With r²SCAN+rVV10, we obtain for Ni on the Pt site (Ni_{Pt}) (next to 5 Ag and 3 Pt) in Sr2Pt5Ag5 in Pmmm, No. 47 (sublattice concentration 1/10) (remark: doubtful: it includes the strain energy of another functional's geometry) a substitution energy of 0.93 eV.

Calculations on the (110) surface of TaMn in Pm-3m (8.6 Å film) with hybrid DFT (HSE06) yield a net spin moment of 0.52 Bohr magnetons per atom.

With DFT-PBEsol, we obtain for TaTiMoPt in I4/mmm a polycrystalline longitudinal sound velocity of 4.958 km/s, a speed of sound (shear waves, polycrystal) of 2.421 km/s and a θD^el of 322.3 K.

With optB88-vdW, we obtain for the (001) facet of Sr4RhAg in C2/c, No. 15 (11.5 Å slab) a calculated band gap of 0.00 eV.